{"compound": "PtCoNi4", "space_group": "Pmmm", "method": "PBEsol+DMFT", "largest lasting moment of a d shell in the paramagnet [μB]": 1.399, "largest instantaneous moment of a d shell [μB]": 1.811, "mass enhancement of the quasiparticles": 2.566}
{"compound": "CrH3", "space_group": "Pm-3m", "method": "PBEsol+DMFT", "largest lasting moment of a d shell in the paramagnet [μB]": 1.752, "largest instantaneous moment of a d shell [μB]": 2.503}
{"compound": "Nb3TeS5", "space_group": "P31m", "method": "PBEsol+DMFT", "largest lasting moment of a d shell in the paramagnet [μB]": 0.153, "largest instantaneous moment of a d shell [μB]": 1.693, "mass enhancement of the quasiparticles": 1.113}
{"compound": "Co6NiTa2Si2", "space_group": "P3m1", "method": "PBEsol+DMFT", "largest lasting moment of a d shell in the paramagnet [μB]": 0.324, "largest instantaneous moment of a d shell [μB]": 1.459, "mass enhancement of the quasiparticles": 1.391}